DFT results

GGA-PBE run on ordered Sc0.5In0.5N (space group P-4m2), ε_[001] = -1.2%, uniaxial finished: E(ε) − E(0) = 0.482 meV/atom, longitudinal stress in uniaxial tension (+) or compression (−) = -0.819 GPa
SevenNet-l3i5 (machine-learned potential) run on nickel cadmium nitride (Ni3CdN) (space group Pm-3m), +2% isotropic strain within the (001) plane finished: E(ε) − E(0) = 5.919 meV/atom, avg. in-plane stress (+ = tension) = 4.289 GPa